First-principles data

1. monoclinic HfO2 (space group P21/c), Si on Hf's site next to interstitial Li, charge +1: DFT-r2SCAN (remark: such values missed their lab check, which had only other elements) initial-state Hf 4f BE shift vs. pristine bulk (one atom, 3.2 Å from defect center) 0.13 eV, initial-state Hf 4f BE shift vs. pristine bulk (one atom, 3.3 Å from defect center) 0.50 eV, initial-state Hf 4f BE shift vs. pristine bulk (one atom, 3.4 Å from defect center) 0.17 eV, initial-state Hf 4f BE shift vs. pristine bulk (one atom, 3.5 Å from defect center) 0.54 eV, initial-state Hf 4f BE shift vs. pristine bulk (one atom, 3.6 Å from defect center) 0.13 eV, initial-state Hf 4f BE shift vs. pristine bulk (one atom, 3.8 Å from defect center) 0.23 eV